Computed values

IrNiSi4 (R-3m), Zn_Si (4-fold site), 1 in 16 / rev-vdW-DF2 (remark: doubtful: it includes the strain energy of another functional's geometry) / substitution energy: 0.4 eV